Computed values

formula	space group	case	method	remark	result
Ga3SiCN3	Pm	-	DD-r2SCANH with spin-orbit coupling	-	theoretical band gap 4.38 eV
Ta3Sn	Pm-3n	(221) surface	r2SCAN+rVV10	-	surface energy σ 2.47 J m-2
Ba5SrLa2Fe4O15	Cc, No. 9	-	r2SCAN+U	-	K_0 94 GPa
Sm8Pd7SnSb16	I-4m2, No. 119	no spin	DFT-r2SCAN	-	atomic volume 24.4 Å³/atom
1:2 ordered perovskite Ba3MgTa2O9	-	-	DFT-HSE06	-	E_form -3.12 eV atom⁻¹
PbLaSe3	P21/c, No. 14	-	r2SCAN+rVV10	-	atomic volume 29.9 Å³/atom
CuRhTe4	P2/m, No. 10	-	DFT-r2SCAN	-	atomic volume 25.7 Å³/atom
Sc3GeTe2	Fddd, No. 70	-	r2SCAN+rVV10	-	elongation of the equilibrium morphology 1.01; particle flatness (Wulff model) 1.01; dominant facet family's share of the equilibrium crystal shape (ECS) area 66 %; average surface energy of the equilibrium crystal shape 0.729 J m-2; formation energy of a 5-nanometer particle -1.123 eV atom⁻¹; sphericity of the Wulff shape 0.81
Cu3As	Pmmn, No. 59	(010) face	RPBE	-	RPBE adsorption energy of S -0.861 eV
Na2Pt2As	C2/c, No. 15	(11-1) face	RPBE	relaxed again to a volume 8% larger than its try's	RPBE adsorption energy of H -0.27 eV; RPBE adsorption energy of O 0.49 eV; RPBE adsorption energy difference E_ads(H) − E_ads(O) -0.77 eV
Ca2Ge3O8	C2/m, No. 12	-	r2SCAN+rVV10	-	atomic volume 11.5 Å³/atom
YMn8Fe4	Cm	(10-1) surface	DFT-r2SCAN	-	surface energy σ 1.98 J m-2
BaPt2O6	P-31m, No. 162	-	r2SCAN+rVV10	-	shear modulus 34 GPa; modulus of elasticity 91 GPa
La2Co	C2/m, No. 12	point defect C_i	r2SCAN+rVV10	-	interstitial carbon binding energy -0.08 eV; effective volume of one added carbon atom -3.8 Å^3; change in total cell magnetisation on addition of one carbon atom 0.00 μ_B
ScZr2Bi	Cmcm, No. 63	ion: O, by: interstitial, directions: 1	r2SCAN (on a learned potential's structures, which DFT didn't relax again where its forces were small, with any size correction from that potential's own relaxations)	-	oxygen interstitial migration energy along the most favorable pathway 1.37 eV
Bi4As2Se3	P-3m1, No. 164	-	DFT-r2SCAN	-	volumetric mass density 7.60 g/cm3; energy above the convex hull of competing phases 24 meV atom⁻¹; cohesion energy 2.72 eV atom⁻¹; density of states at the Fermi energy 0.09 per eV per atom
Ba5Mg4Au4	I4/m, No. 87	-	DFT-r2SCAN	-	net magnetization 0.00 μB/atom
VSe5	P-1	-	r2SCAN+rVV10	the magnetic order is undecided	maximum magnetic moment on an individual atom 1.14 μ_B; μ_0M_s 0.00 T; magnitude of the spin polarisation of the Fermi-level density of states 0.00 %; magnetic energy difference ΔE = E_other − E_FM (lowest-energy other order) -2 meV per magnetic atom
FeAl31Bi16P16	C2, No. 5	-	r2SCAN+rVV10	-	atomic volume 25.3 Å³/atom
La2Fe2P2N	C2/m	-	DFT-r2SCAN	-	E_form -1.11 eV atom⁻¹
Ho2Te3	Fddd	(103) surface	r2SCAN+rVV10	-	surface energy σ 0.54 J m-2
TiCoB3	Cmcm, No. 63	-	DFT-r2SCAN	-	atomic volume 8.2 Å³/atom
In3Al	R-3m, No. 166	-	DFT-r2SCAN	-	net magnetization 0.00 μB/atom
Ta2NbC2	C2/c	(131) surface	DFT-r2SCAN	-	surface energy σ 2.26 J m-2
BaNdCuTe3	Cmcm, No. 63	elements: metals	DFT-r2SCAN	another defect is cheaper	minimum swap energy ΔE_swap over pairs of unlike atoms 1.38 eV
Ca2PtCu	P21/m, No. 11	-	DFT-r2SCAN	-	E_form -0.62 eV atom⁻¹
Pr2Ni12Ge7	P-6, No. 174	-	DFT-r2SCAN	4f levels left out	theoretical band gap 0.00 eV
BeZnSi2As4	I-4, No. 82	point defect C_As	a hydrogen-like model (on r2SCAN's band mass)	a hydrogen-like estimate	acceptor ionization energy 0.05 eV; deepest defect transition level, from the nearer of the VBM and CBM 0.05 eV
Sr2InTaO6	I4/m, No. 87	(100) face	DFT-r2SCAN	-	surface energy σ 1.32 J m-2
Pd7B3	P63mc, No. 186	species: O2	DFT-r2SCAN	-	energy liberated on incorporation of O2 7.99 eV per molecule; O2 uptake by weight in the first reaction step 2.1 %
MgZn2S3	Cmc21, No. 36	(010) face	r2SCAN+rVV10	-	surface energy σ 0.66 J m-2
CaDy2Te4	C2/m	-	DFT-HSE06	4f levels left out	theoretical band gap 1.58 eV